Simulation summary

B2GP-PLYP-D3(BJ)//ωB97X-D3(BJ) run on polar dissociation of an isolated Co(SiCl3)(CO)2 molecule to Co(SiCl3)(CO)⁻ and CO⁺ by electron impact (remark: not checked against measurements; a ground state's spin is unsure; spin-contaminated) finished: thermochemical threshold energy at 0 K = 12.95 eV
r2SCAN+rVV10 on rescaled rev-vdW-DF2 geometries run on substitutional B atom in the top layer of Cu(100) (remark: the same calculation in rev-vdW-DF2 missed its lab check on pure metals) finished: substitution energy (B taken from gaseous BH3 minus 3/2 H2, Cu returned to solid Cu) = 0.12 eV, segregation energy (from the like site 5.4 Å deep, negative if this site is favored) = -0.66 eV
HSE06 on r2SCAN geometries run on amorphous InGaZnO_x (In/Ga/Zn molar ratio 4/2/3), In atom (bonded to 5 O; 3.80 Å from the defect) at an O vacancy (charge +2; the missing O was bonded to 1 In, 1 Ga and 2 Zn; nearest metals Zn at 2.1 Å, In at 2.5 Å, Ga at 2.6 Å, Zn at 2.7 Å and Zn at 3.5 Å) (remark: such values missed their lab check, which had only other elements; a learned potential made the glass; includes a lasting rearrangement of the glass) finished: quadrupole coupling C_Q of ¹¹⁵In = -306 MHz
RPBE run on TaN [P-6m2], WC-type, equibiaxial tensile strain in the (0001) plane, relaxed along the plane normal finished: mean in-plane true stress (at 12% biaxial strain) = 53.5 GPa, mean in-plane true stress (at 14% biaxial strain) = 56.8 GPa
r2SCAN-D4//ωB97X-D3(BJ) (ωB97X-V for some structures) run on gas-phase ligand exchange Ru(Me-amd)2(CO)2 + BH3 → RuH(Me-amd)(CO)2 + BH2N(C(CH3)(NCH3))(CH3), Me-amd: N,N'-dimethylacetamidinate (remark: not checked against measurements) finished: reaction enthalpy at 298 K = -83.9 kJ/mol
r2SCAN + harmonic transition-state theory run on V_O near the a-Al2O3/a-InGaZnO4 interface, 2.4 Å into the amorphous InGaZnO4 from interface 1, total charge +1, reaction: H in the O vacancy → the vacancy + H on a nearby anion (remark: one path at one site in one model; the products have a lower arrangement; only H's modes are counted; no tunnelling; not checked against measurements) finished: kinetic isotope effect on the reverse rate, hydrogen over deuterium (at 125 °C) = 5.3, kinetic isotope effect on the reverse rate, hydrogen over deuterium (at 400 °C) = 2.8
PBE0-D3(BJ) run on gas-phase reaction PBr3 + NH3 → PBr2(NH2) + HBr finished: magnitude of the transition state's imaginary frequency = 300 cm-1, N-H distance in the transition state (breaking bond) = 1.217 Å, P-Br distance in the transition state (breaking bond) = 3.279 Å, Br-H distance in the transition state (forming bond) = 1.753 Å, P-N distance in the transition state (forming bond) = 1.794 Å
r2SCAN-D4//ωB97X-D3(BJ) run on gaseous SiF3Br, name: bromotrifluorosilane (remark: not checked against measurements) finished: adiabatic electron affinity = 0.54 eV, anion vertical detachment energy = 2.79 eV
r²SCAN run on polar o-ZrO2 co-doped with cation-site Nb (3.12%) and anion-site N (1.56%), stress-free, single Zr31NbO63N special quasirandom structure, collective polarization reversal through the nonpolar tetragonal intermediate (remark: the same calculation in r2SCAN+rVV10 missed its lab check; real films switch at far lower fields) finished: intrinsic coercive field from the path's steepest slope (forward) = 9.5 MV/cm, intrinsic coercive field from the path's steepest slope (backward) = 10.0 MV/cm
optB86b-vdW on r2SCAN geometries run on Rh [Fm-3m], dissolved Mo (remark: the same calculation in r2SCAN missed its lab check on differences between solutes; this route is in doubt) finished: equilibrium activation energy of diffusion by vacancies, from its most stable site = 4.09 eV
r2SCAN+rVV10 run on Sr-doped tetragonal (P42/nmc) HfO2 with Sr on 3.12% of cation sites and compensating vacancies on 1.56% of O sites, film constrained in plane to the (111) net of the polar phase, biaxially strained by +3%, own lowest-energy orientation, alloy modeled by one Hf31SrO63 SQS (remark: the tetragonal cell is distorted, and is tetragonal only on average) finished: mean Born effective charge of Sr = 2.61 e, mean Born effective charge of Hf = 5.16 e, mean Born effective charge of O = -2.58 e
scalar-relativistic ωB97M-V run on two-atom system of uncharged Fe and Co in free space, lowest-lying state found, central collision (b = 0), energy in the centre-of-mass frame (remark: not checked against measurements) finished: distance of closest approach (at 1000 eV) = 0.518 Å, distance of closest approach (at 3000 eV) = 0.3648 Å
LAK run on PtTl2 [I4/mcm], r2SCAN structure finished: product ρλ of resistivity and mean free path (constant mean free path, along a) = 15.0 ×10⁻¹⁶ Ω m², product ρλ of resistivity and mean free path (constant mean free path, along c) = 21.7 ×10⁻¹⁶ Ω m², product ρλ of resistivity and mean free path (constant mean free path, from the conductivity's mean over directions) = 16.7 ×10⁻¹⁶ Ω m²
HSE06 on r2SCAN geometries run on amorphous InGaZnO4 with a low mass density of 5.53 g cm⁻³, O atom (bonded to 2 In and 1 Ga; 2.53 Å from the defect) at an O vacancy holding one H (charge -1; as H on metal; the missing O was bonded to 2 In and 1 Ga; nearest metals In at 1.4 Å, In at 2.1 Å, Ga at 2.7 Å, Ga at 3.2 Å and Zn at 3.2 Å) (remark: such values missed their lab check; a learned potential made the glass; it may ionize in a larger cell; metals trap two of the electrons, and in HSE06 such forms are almost never as stable as charge +1) finished: quadrupole coupling C_Q of ¹⁷O = 6.12 MHz
HSE06 (partly with r2SCAN force constants) + T-matrix and Boltzmann transport run on zinc-blende Ge0.5Si0.5, Ca dopant on a Si site (Ca_Si), chemically ordered cell, net defect charge -2, Ca relaxes away from the substitutional site, carrier scattering of phonons omitted (remark: the same calculation in r2SCAN missed its lab check on dopants that give free carriers; from a small supercell, whose images affect the defect strongly; the real, disordered material conducts heat much less well) finished: lattice thermal conductivity at 300 K (1e17 defects/cm³) = 131 W/(m K), lattice thermal conductivity at 300 K (1e18 defects/cm³) = 118 W/(m K), lattice thermal conductivity at 300 K (1e19 defects/cm³) = 80.4 W/(m K), lattice thermal conductivity at 300 K (1e20 defects/cm³) = 34.6 W/(m K)
HSE06 on r2SCAN geometries run on amorphous Ga-Zn-O with Ga:Zn = 5:1, O atom (bonded to 3 Ga; 2.51 Å from the defect) at interstitial H (charge -1; as a hydroxyl; nearest metals Zn at 2.4 Å, Ga at 2.4 Å, Ga at 2.9 Å, Ga at 3.1 Å and Ga at 3.6 Å) (remark: such values missed their lab check; a learned potential made the glass; metals trap two of the electrons, and in HSE06 such forms are almost never as stable as charge +1; includes a lasting rearrangement of the glass) finished: quadrupole coupling C_Q of ¹⁷O = 5.59 MHz
PBE0-D3(BJ)//ωB97X-D3(BJ) run on exchange reaction RhCl(CO)2(g) + Si2H6(g) → RhH(CO)2(g) + SiH3SiH2Cl(g) (remark: not checked against measurements) finished: reaction enthalpy at 298 K = 0.6 kJ/mol
DD-r2SCAN run on zincite (ZnO), Pd dopant on a Zn site (Pd_Zn), net magnetization 2 μB (q = 0), 1 μB (q = -1) (remark: from an extrapolated curve; such barriers missed their lab check, and real ones can be far lower) finished: classical capture barrier from the configuration-coordinate curves (hole capture at charge -1) = 1.04 eV
rev-vdW-DF2//r2SCAN+rVV10 run on hydroxylated monoclinic ZrO2(-111) facet bearing 4.5 bridging OH groups per square nanometer, reaction O-[C4H12NSi]* + Hf(NMe2)4 → O-Hf(NMe2)3* + [C4H12NSi]NMe2* (Hf(NMe2)4 = tetrakis(dimethylamido)hafnium) at a full inhibitor layer of bis(dimethylamino)dimethylsilane (bound by SiMe2(NMe2)2 + H* → SiC4H12N* + C2H7N; 2.3 per nm²), slab cell with a surface area of 1.33 nm² (remark: not checked against measurements; from a constrained structure, not a true saddle; the reference layer relaxed to a lower form) finished: transition-state energy (relative to the separated reactants) = 3.59 eV, activation barrier (from the adsorbed state) = 4.07 eV
r2SCAN ΔSCF on r2SCAN+rVV10 geometries run on Ru(0001) (clean surface), Ru atom (in C14H17Ru; bonded to 10 C) of the adsorbed product of the step Ru(EtCp)2 → C14H17Ru* + H* (Ru(EtCp)2 dissociates at a C-H bond of an ethyl's CH3), surface coverage 0.99 nm⁻² (remark: not checked against measurements; the product may have lower forms; less sure for a transition metal in a compound) finished: initial-state part of the Ru 3d5/2 shift (relative to Ru bonded to 10 C in gaseous Ru(EtCp)2, after adding the adsorbate-free surface's work function) = 2.23 eV
r²SCAN run on an O vacancy near the interface of amorphous HfO2 on amorphous InGaZn4O7, 0.6 Å into the amorphous InGaZn4O7 from interface 1, total charge +2, reaction: H in the O vacancy + H on a nearby anion → the vacancy + H2 (remark: one path at one site in one model; may include a change elsewhere in the stack; the end is hardly a minimum; the products have a lower arrangement; only H's modes are counted, with one too many at the saddle; not checked against measurements) finished: zero-point correction to the forward barrier (with hydrogen) = -0.087 eV, zero-point correction to the forward barrier (with deuterium) = -0.061 eV, zero-point correction to the reverse barrier (with hydrogen) = -0.018 eV, zero-point correction to the reverse barrier (with deuterium) = -0.013 eV, zero-point correction to the reaction energy (with hydrogen) = -0.069 eV, zero-point correction to the reaction energy (with deuterium) = -0.049 eV
PBE0-D3(BJ) run on gaseous HfEt(OMe)3 finished: Hf-C distance (centre to ligand) = 2.224 Å, Hf-O distance (centre to ligand) = 1.911 Å, intrinsic atomic orbital charge on the central Hf = 1.52 e, Bader charge on the central Hf = 2.55 e
B3LYP-D4/C-PCM run on intermediate 1 in the scission of the Ga-O bond of Ga2O3 (cluster model GaF2(H2O)-OGa(OH)2(H2O)) by the HF2⁻ anion in an aqueous medium, 3 further explicit waters, etchant at 1 mol/L, a path on which the metal first binds the new group; at this point: with the bond whole and a new group other than water on the metal finished: Ga-O distance (bond to the leaving group) = 2.034 Å
rev-vdW-DF2 run on bare monoclinic HfO2(-111), ordered monolayer of the thiol C12H23F3S (R-SH → RS* + H*, R = 12,12,12-trifluorododecyl, H* on a surface anion), 4.58 molecules per nm², 2 per cell (remark: this kind of calculation missed its lab check; protons moved, so the layer isn't quite the equation's product) finished: monolayer thickness (from the uncoated surface's top atom to the molecules', not counting H) = 14.0 Å